DFT results

In experiments on unstrained SrO (phase not stated), the electron mass is 0.54 m_e (600 to 700 K, Hall mobility). We ran DFT-PBEsol on SrO (Fm-3m) (on the lattice of BaO) and found that its electron effective mass is 0.30 m₀.

We ran DFT-r2SCAN on lanthanum aluminum oxide (P3m1, no. 156) and found that its electron effective mass is 0.60 m₀.

We ran SCAN on ordered Ba₀.₅Sr₀.₅HfO₃ (P4/mmm, no. 123) ([001] axis strained uniaxially by -0.5%) and found that its electron effective mass is 0.48 m₀.

Experimentally, Si3N4 (amorphous) has an electron mass of 0.5 m_e (film, approximate value). When gamma-trisilicon tetranitride ((001) biaxial strain, ε_∥ = +1.5%, ε_⊥ = 0) is calculated with DFT-r2SCAN, the electron effective mass is 0.38 m₀.

We ran DFT-PBEsol on MgCd₅S₆ (P31m, no. 157) (+3% [0001] uniaxial strain, lateral dimensions fixed) and found that its electron effective mass is 0.15 m₀.

We ran DFT (LDA) on ordered Sn₀.₇₅Si₀.₂₅O₂ (C2, no. 5) (constrained to the SiGe₃O₈ lattice) and found that its electron effective mass is 0.37 m₀.

When CuGaSiO₄ (Cc, no. 9) (biaxial ε_∥ = -1.5%, (001) plane) is calculated with optB88-vdW, the electron effective mass is 1.39 m₀.

When unstrained ZnSe (phase not stated) is measured, the electron mass is 0.16 m_e (4.2 K, photoluminescence). We ran RPBE on 6H-zinc(II) selenide ([1-100] axis strained uniaxially by -1.5%) and found that its electron effective mass is 0.11 m₀.

When ε-silver vanadium oxide (C2/m, no. 12) ([001] axis strained uniaxially by +3%) is calculated with DFT-PBE (remark: doubtful), the electron effective mass is 1.48 m₀.

When yttrium orthotantalate (P2₁, no. 4) ((001) biaxial strain, ε_∥ = +2%, ε_⊥ = 0) is calculated with revPBE, the electron effective mass is 1.41 m₀.

We ran DFT-PBEsol on ZrTi3O8 (C222) (+3.6% shear strain between [100] and [010]) (remark: doubtful: the cells may differ in a second way, such as a distortion that only some of them made, so their differences needn't come from the stated change) and found that its electron effective mass is 0.69 m₀.

We ran DFT-r2SCAN on InBN₂ (P3m1, no. 156) and found that its electron effective mass is 0.20 m₀.

We ran DFT-PBE on PbSi₃C₄ (P3m1, no. 156) and found that its electron effective mass is 0.35 m₀.

We ran DFT-r2SCAN on HfGeTe₄ (Cmc2₁, no. 36) and found that its electron effective mass is 0.36 m₀.

When a 2D slab of SnSSe (isotropic in-plane strain of +1.6%) is calculated with r2SCAN+rVV10 (remark: doubtful: the differences between the cells may be largely numerical noise or rounding), the electron effective mass is 0.35 m₀.

We ran DFT-r2SCAN on a 2D slab of indium(II) sulfide (isotropic in-plane strain of +1%) and found that its electron effective mass is 0.39 m₀.